Simulation summary

According to PBEsol, interstitial B at the coincidence interface of tetragonal MoSi2(110) with N-terminated wurtzite AlN(000-1) (one solute atom per 0.71 nm², matched at 4:9 surface cells, rotated by 0.1°, AlN strained by -2.8% and -3.1%) (remark: not checked against measurements; an idealized interface, with no sites tried inside the AlN) has a segregation energy at the most stable site, relative to an interstitial site in bulk MoSi2 (negative = favourable) of -2.29 eV.